{"formula": "CrIBr2", "sg": "C2, No. 5", "case": "FM ordering", "experiment": "CrIBr2 (phase not stated): formation enthalpy -79 kcal/mol (298 K)", "xc": "r²SCAN", "remark": "doubtful: it includes the strain energy of another functional's geometry", "formation energy [eV per atom]": -1.08}
{"formula": "RuInO4", "sg": "P21/c", "case": "+3% biaxial strain in the (001) plane", "xc": "GGA-PBEsol", "DOS near EF (about ±0.4 eV) [states/eV per atom]": 0.606, "electron spin polarization in an energy window around EF [%]": -6.97, "largest single-site spin moment (m_max) [Bohr magnetons]": 0.692}
{"formula": "CuNbS3", "sg": "R-3, No. 148", "xc": "r2SCAN0", "onset energy of strong light absorption (abs. coeff. 10/μm) [eV]": 1.848, "reflectance R at λ = 589 nm [%]": 53.58, "optical constant n at 589 nm": 5.984, "extinction coefficient κ (λ = 589 nm)": 1.671, "optical constant n at 193 nm": 1.949, "extinction coefficient κ (λ = 193 nm)": 1.785}
{"formula": "Fe3Si2", "sg": "R-3m, No. 166", "case": "(0001) plane strained biaxially by -2.25%", "xc": "OFR2", "net magnetic moment μ [μB per atom]": 0.98}
{"formula": "Pb4Bi2O", "sg": "I4/mmm, No. 139", "xc": "GGA-PBEsol", "formation energy [eV per atom]": -0.24}
{"formula": "Ag2In3Sn", "sg": "C2/m", "xc": "AM05", "remark": "doubtful: it includes the strain energy of another functional's geometry", "formation energy [eV per atom]": 0.05}
{"formula": "Sr2Mg2ZnHg3Si4", "sg": "P1, No. 1", "case": "Cm ordering, 39% unlike pairs", "xc": "BEEF-vdW", "DOS near EF (about ±0.4 eV) [states/eV per atom]": 0.192}
{"formula": "NbMnFe", "sg": "Imma, No. 74", "case": "+1% uniaxial deformation along [100]", "xc": "GGA-PBEsol", "volume per atom [Å³/atom]": 12.5}
{"formula": "β-cristobalite SiO2", "sg": "I-42d, No. 122", "xc": "SCAN+rVV10", "hole effective mass (harmonic mean over directions) [m_e]": 3.678}
{"formula": "GaAl4Sb2As3", "sg": "I-4m2, No. 119", "xc": "MACE-MPA-0 (machine-learned potential)", "GH [GPa]": 29.12, "E_VRH [GPa]": 76.01, "C11 [GPa]": 109.0, "C12 [GPa]": 29.33, "C13 [GPa]": 54.46, "C33 [GPa]": 90.99}
{"formula": "EuMgAl3", "sg": "I-4m2, No. 119", "xc": "HISS", "calculated band-gap energy [eV]": 0.00}
{"formula": "TaW8", "sg": "I4/mmm", "xc": "MACE-MPA-0 (machine-learned potential)", "formation energy [eV per atom]": -0.05}
{"formula": "BaCaTi2O6", "sg": "Pmm2, No. 25", "xc": "evGW0@r2SCAN", "calculated band-gap energy [eV]": 4.41}
{"formula": "Ti3Ru2Fe", "sg": "P4/mmm, No. 123", "case": "P = 6 GPa", "xc": "MS2", "DOS near EF (about ±0.2 eV) [states/eV per atom]": 0.231}
{"formula": "Mg6MnAs2", "sg": "P-62m, No. 189", "case": "-0.75% uniaxial deformation along [0001]", "xc": "TM", "volume per atom [Å³/atom]": 19.4}
{"formula": "Fe2Pd2Ni5", "sg": "C2/m, No. 12", "case": "(010) plane strained biaxially by +3%, remaining dimensions unchanged", "xc": "r²SCAN", "DOS near EF (about ±0.2 eV) [states/eV per atom]": 0.707, "electron spin polarization in an energy window around EF [%]": -60.97, "largest single-site spin moment (m_max) [Bohr magnetons]": 3.304, "elastic strain energy [meV/atom]": 25.68, "average in-plane stress (σxx + σyy)/2 (tensile > 0) [GPa]": 10.62}
{"formula": "ErSb2O4Cl", "sg": "P4/mmm, No. 123", "xc": "r²SCAN", "net magnetic moment μ [μB per atom]": 0.38}
{"formula": "C4H3ClN2", "sg": "P21/c, No. 14", "xc": "ωB97X", "calculated smallest direct gap [eV]": 9.747}
{"formula": "SeS2", "sg": "P-3m1", "xc": "r2SCAN+D3(BJ)", "calculated smallest direct gap [eV]": 1.099}
{"formula": "AgScSe2", "sg": "P42/m, No. 84", "xc": "GGA-PBEsol", "calculated smallest direct gap [eV]": 1.980}
{"formula": "MnPd8", "sg": "I4/mmm, No. 139", "case": "FM ordering", "xc": "HSE", "DOS near EF (about ±0.4 eV) [states/eV per atom]": 0.475, "electron spin polarization in an energy window around EF [%]": -55.13, "largest single-site spin moment (m_max) [Bohr magnetons]": 4.437}
{"formula": "LaIrInGa4", "sg": "P4/mmm", "xc": "SevenNet-l3i5 (machine-learned potential)", "lowest zone-center optical phonon frequency (negative if imaginary) [cm-1]": 32.70}
{"formula": "BaZrTiO5", "sg": "C2/c", "xc": "HSE", "calculated band-gap energy [eV]": 5.20}
{"formula": "marcasite-type FeSe2", "xc": "r²SCAN", "remark": "without LO-TO splitting", "top zone-centre optical mode [cm-1]": 318}